{"compound": "wurtzite AlN", "space_group": "P6₃mc, no. 186", "system": "point defect N_{Al}, charge -3, spin 1/2, about C1 symmetry, nucleus: Al with 4 N at 1.83 to 1.90 Å, 3.64 Å from the atom with the most spin", "method": "DD-PBE0 on HSE06 geometries", "²⁷Al C_Q [MHz]": -3.93, "N↑ − N↓ in the atom's Voronoi cell [electrons]": 0.002}
{"compound": "alpha-Al₂O₃", "system": "point defect P_{Al}, charge -3, spin 1/2, about C1 symmetry, nucleus: Al with 3 O at 1.79 Å, 2.31 Å from the atom with the most spin", "method": "DD-PBE0 on HSE06 geometries", "remark": "this charge is never the stable one", "²⁷Al C_Q [MHz]": 5.39, "N↑ − N↓ in the atom's Voronoi cell [electrons]": -0.004}